Compound  Symmetry  Case  Functional  CBM depth below vacuum [eV]
Hf2 S2 Se4 Zr1  -  ultrathin sheet  HSE06 hybrid DFT  4.87
rhombohedral Cd1 Hg1 S1 Se1  R3m, #160  (11-20) facet, film thickness 4.3 Å  DFT (PBE)  4.16